First-principles data

Calculations on gaseous SiMe2(NEt2)⁺ (cation of: (diethylamido)dimethylsilicon) with ωB97M-V//ωB97X-D3(BJ) yield a ground-state multiplicity of 1.

With ωB97M-V//PBE0-D3(BJ), we obtain for gaseous Rh(iPr-amd)(cod) (cod: 1,5-cyclooctadiene, iPr-amd: N,N'-diisopropylacetamidinato) a spin multiplicity of the ground state of 1.

Calculations on gaseous TiOBr⁻ (anion of: bromooxotitanium) with ωB97M-V//ωB97X-D3(BJ) yield a ground-state multiplicity of 3.

Calculations on gaseous Ru(CO)2(PF3) (name: dicarbonyl(trifluorophosphine)ruthenium) with ωB97M-V//ωB97X-D3(BJ) yield a ground-state multiplicity of 1.

With ωB97M-V//ωB97X-D3(BJ), we obtain for gaseous Ru(cod)(CO)⁺ (cation of: carbonyl(1,5-cyclooctadiene)ruthenium) a ground-state multiplicity of 2.

With ωB97M-V//PBE0-D3(BJ), we obtain for gaseous Pb(NMe2)2 a spin multiplicity of the ground state of 1.

With ωB97M-V//PBE0-D3(BJ), we obtain for gaseous WCl3 a spin multiplicity of the ground state of 4.

Calculations on gaseous CuCl(NH2)⁺ (rearranged, cation of: amidochlorocopper) with ωB97M-V//ωB97X-D3(BJ) yield a ground-state multiplicity of 1.

Calculations on gaseous RhCp (name: (cyclopentadienyl)rhodium) with ωB97M-V//ωB97X-D3(BJ) yield a ground-state multiplicity of 3.

With ωB97M-V//PBE0-D3(BJ), we obtain for gaseous Zr(OH)3 a spin multiplicity of the ground state of 2.

Calculations on gaseous Ru(dmamp)2 (dmamp: 1-dimethylamino-2-methyl-2-propoxo) with ωB97M-V//PBE0-D3(BJ) yield a spin multiplicity of the ground state of 3.

Calculations on gaseous Co(allyl)(CO)3⁺ (cation of: (allyl)tricarbonylcobalt) with ωB97M-V//ωB97X-D3(BJ) yield a ground-state multiplicity of 2.